Crystal & Case & experiment & Method & Result \\
\hline
wurtzite boron nitride & - & BN (cubic, F-43m): electron mobility 200 cm²/(V s) (300 K), hole mobility 500 cm²/(V s) (5e+18 carriers per cm³, Hall mobility, p-type), hole mobility 500 cm²/(V s) (300 K, p-type, acceptor concentration 5e18 cm-3), hole mobility 500 cm²/(V s) (300 K) & PBEsol on HSE06 bands+SOC & direction-averaged μ$_{e}$ at 300 K 2493 cm²/(V s); basal-plane electron mobility at 300 K 2274 cm²/(V s); electron mobility μ$_{e}$ in the c direction at 300 K 2931 cm²/(V s); μ$_{h}$ (300 K, directional average) 486.9 cm²/(V s); μ$_{h}$ in the basal plane at 300 K 550.6 cm²/(V s); c-axis μ$_{p}$ at 300 K 359.5 cm²/(V s) \\
zincblende cadmium(II) telluride & -1% uniaxial strain parallel to [111] & - & Stillinger-Weber (force field) & E$_{strain}$ 0.474 meV atom⁻¹; σ (uniaxial, tension positive) -0.438 GPa \\